Calculated properties

Formula & Symmetry & Method & Remark & Result \\
\hline
gaseous CH3CH2OCH2CH2 & - & ωB97M-V//ωB97X-D3(BJ) & not checked against measurements & AIE (cation rearranges) 5.73 eV \\
NiAs-type nickel bismuthide & P63/mmc & RPBE + Boltzmann transport & the same calculation in r2SCAN missed its lab check & electron mean free path in the a direction at 295 K, as the ρλ product over the electron-phonon resistivity 8.26 nm; phonon-limited electron mean free path at 295 K along the c axis, calculated as ρλ divided by the phonon-limited resistivity 7.86 nm; current-weighted electron MFP along a at 295 K 8.94 nm; λe along c (current-weighted, T = 295 K) 9.07 nm \\